First-principles data

amorphous In-Ga-Zn oxide (In:Ga:Zn = 1:3:6), O atom (neighbours Ga at 1.81 Å (which has 4 O), Zn at 2.03 Å (5 O), Zn at 2.03 Å (5 O), In at 2.49 Å (6 O)), defect-free, quenched sample 4, 1 eV broadening, energy scale calibrated to ZnO's measured peak; r2SCAN with a full core hole (remark: not checked against measurements; a learned potential made the glass); X-ray absorption cross-section σ at O K-edge peak 1 of 2 1.09 Mb; oxygen K-edge photoabsorption cross section at peak 2 of 2 0.82 Mb
*Mo(NH2)(CO)3 → *Mo(CO)3 + *NH2 on β-Mo2N(001) (Mo/N-terminated); optB88-vdW//rev-vdW-DF2 (remark: the same calculation in rev-vdW-DF2 missed its lab check); barrier height from the adsorbed reactant to the transition state 0.71 eV